First-principles data

* NH$_{2}$/NH-terminated amorphous Si$_{3}$N$_{4}$ (4.3 NH$_{2}$/nm², 4.3 NH/nm²), inhibitor layer of pinacolborane (bound by HBpin + H* → BC6H12O2* + H2), 1.16 nm² slab cell, inhibitor loading 0.9 molecules/nm²: r2SCAN+rVV10 (remark: one patch of a glass that a learned potential made; the slab has a lower form) mean length of the B-N bonds to the surface 1.40 Å, mean Bader charge of a molecule's largest adsorbed fragment 0.74 e, change in the cell's dipole moment from the uninhibited surface (positive if its positive end points outward) 0.11 e Å